Simulation summary

hybrid DFT (HSE06) gives the complex formed by interstitial carbon and substitutional platinum in Si-I (net magnetization 0 μB (q = 0), 1 μB (q = -1), metastable geometry for q = 0) (remark: the same atoms are lower as another defect; a lower electronic state was found; such energies were too low in their lab check) a classical (Franck-Condon) emission energy for radiative electron capture at charge 0 of 0.35 eV, a vertical electron photoionization energy of the defect in charge state -1 of 1.03 eV, a vertical PL energy, valence band hole captured by the defect at q = -1 of 0.11 eV and a vertical absorption energy for exciting a valence band electron to the defect at charge 0 of 0.79 eV.
hybrid DFT (HSE06) predicts that Mg on C's site next to a vacancy of C in C in Fd-3m (net spin 3 μB at charge -1 and 2 μB at charge -2) (remark: the spin is unsure; such energies were too low in their lab check) has a classical (Franck-Condon) emission energy for radiative electron capture at charge -1 of 2.11 eV, a vertical electron photoionization energy of the defect in charge state -2 of 2.32 eV, a vertical PL energy, valence band hole captured by the defect at q = -2 of 2.97 eV and a vertical absorption energy for exciting a valence band electron to the defect at charge -1 of 3.19 eV.